Simulation summary

1. MoSnSSe3 [P3m1]: r2SCAN+rVV10 heat of formation -0.4 eV atom⁻¹
2. Zr3Pt4Sb4 [I-42m]: LDA (remark: doubtful: it includes the strain energy of another functional's geometry) heat of formation -0.9 eV atom⁻¹
3. TiNbAl6 [C2/m]: TM (remark: doubtful: it includes the strain energy of another functional's geometry) heat of formation -0.4 eV atom⁻¹
4. Ti2CN [P-3m1]: PBEsol heat of formation -1.4 eV atom⁻¹
5. TaRuCoZn [F-43m]: PBEsol heat of formation -0.3 eV atom⁻¹
6. TiPt3 [I4/mmm]: MACE-MPA-0 (machine-learned potential) heat of formation -0.8 eV atom⁻¹
7. TeSeO4 [Ima2]: PBEsol heat of formation -0.9 eV atom⁻¹
8. CsNaLiTaS4 [I-4]: rSCAN heat of formation -1.4 eV atom⁻¹